{"compound": "LuBe13", "space_group": "Fm-3c, #226", "method": "r²SCAN", "real part of the dielectric function at 633 nm": 4.3, "imaginary part of the dielectric constant at a wavelength of 633 nm": 18}
{"compound": "MnNiRuSn", "space_group": "F-43m", "method": "r²SCAN", "real part of the dielectric function at 633 nm": 2.9, "imaginary part of the dielectric constant at a wavelength of 633 nm": 19}
{"compound": "YScAu2", "space_group": "P4/mmm, #123", "method": "r²SCAN", "real part of the dielectric function at 633 nm": -4.1, "imaginary part of the dielectric constant at a wavelength of 633 nm": 7.9}
{"compound": "NbPd4Au3", "space_group": "I4/mmm, #139", "method": "r²SCAN", "real part of the dielectric function at 633 nm": -2.9, "imaginary part of the dielectric constant at a wavelength of 633 nm": 46}
{"compound": "Y2MgNi3Ge4", "space_group": "P-4m2, #115", "method": "r²SCAN", "real part of the dielectric function at 633 nm": 0.46, "imaginary part of the dielectric constant at a wavelength of 633 nm": 14}
{"compound": "Ca3Ag8Ga3", "space_group": "Immm, #71", "method": "r²SCAN", "real part of the dielectric function at 633 nm": -17, "imaginary part of the dielectric constant at a wavelength of 633 nm": 12}
{"compound": "LaNiZn2", "space_group": "Cmcm, #63", "method": "r²SCAN", "real part of the dielectric function at 633 nm": 3.3, "imaginary part of the dielectric constant at a wavelength of 633 nm": 23}
{"compound": "Y5In6", "space_group": "Immm", "method": "r²SCAN", "real part of the dielectric function at 633 nm": 2.3, "imaginary part of the dielectric constant at a wavelength of 633 nm": 22}
{"compound": "CoAgZn2", "space_group": "P4/mmm, #123", "method": "r²SCAN", "real part of the dielectric function at 633 nm": -10, "imaginary part of the dielectric constant at a wavelength of 633 nm": 24}
{"compound": "CaZrAs", "space_group": "P4/nmm, #129", "method": "r²SCAN", "real part of the dielectric function at 633 nm": 2.6, "imaginary part of the dielectric constant at a wavelength of 633 nm": 12}
{"compound": "Ta2MnB2", "space_group": "Immm, #71", "method": "r²SCAN", "real part of the dielectric function at 633 nm": 0.58, "imaginary part of the dielectric constant at a wavelength of 633 nm": 22}
{"compound": "Mg2Zn3Ga", "space_group": "Cm, #8", "method": "r²SCAN", "real part of the dielectric function at 633 nm": -4.7, "imaginary part of the dielectric constant at a wavelength of 633 nm": 33}
{"compound": "Sc5HfGa6", "space_group": "Immm, #71", "method": "r²SCAN", "real part of the dielectric function at 633 nm": -2.5, "imaginary part of the dielectric constant at a wavelength of 633 nm": 26}
{"compound": "PdPtCuSn", "space_group": "F-43m", "method": "r²SCAN", "real part of the dielectric function at 633 nm": -6.4, "imaginary part of the dielectric constant at a wavelength of 633 nm": 8.3}
{"compound": "LaY2Mg3", "space_group": "P4/mmm, #123", "method": "r²SCAN", "real part of the dielectric function at 633 nm": -4.4, "imaginary part of the dielectric constant at a wavelength of 633 nm": 17}
{"compound": "PtTl2", "space_group": "I4/mcm", "method": "r²SCAN", "real part of the dielectric function at 633 nm": -14, "imaginary part of the dielectric constant at a wavelength of 633 nm": 17}
{"compound": "gold diantimonide", "space_group": "Cmcm, #63", "method": "r2SCAN+rVV10", "real part of the dielectric function at 633 nm": -37, "imaginary part of the dielectric constant at a wavelength of 633 nm": 20}
{"compound": "Ca2Ag3Al", "space_group": "P63/mmc, #194", "method": "r²SCAN", "real part of the dielectric function at 633 nm": -13, "imaginary part of the dielectric constant at a wavelength of 633 nm": 16}
{"compound": "Rh2SnP", "space_group": "Pmmn", "method": "r²SCAN", "real part of the dielectric function at 633 nm": 2.6, "imaginary part of the dielectric constant at a wavelength of 633 nm": 18}
{"compound": "CaNi3B2", "space_group": "P6422, #181", "method": "r²SCAN", "real part of the dielectric function at 633 nm": 1.2, "imaginary part of the dielectric constant at a wavelength of 633 nm": 22}
{"compound": "Pu3Pb", "space_group": "Pm-3m, #221", "method": "r²SCAN", "real part of the dielectric function at 633 nm": 4.0, "imaginary part of the dielectric constant at a wavelength of 633 nm": 27}
{"compound": "IrPd5", "space_group": "Cmmm, #65", "method": "r²SCAN", "real part of the dielectric function at 633 nm": -23, "imaginary part of the dielectric constant at a wavelength of 633 nm": 24}
{"compound": "Pt2B", "space_group": "Pnnm, #58", "method": "r²SCAN", "real part of the dielectric function at 633 nm": 4.2, "imaginary part of the dielectric constant at a wavelength of 633 nm": 16}
{"compound": "SrCaAu4", "space_group": "P6/mmm, #191", "method": "r²SCAN", "real part of the dielectric function at 633 nm": -4.8, "imaginary part of the dielectric constant at a wavelength of 633 nm": 12}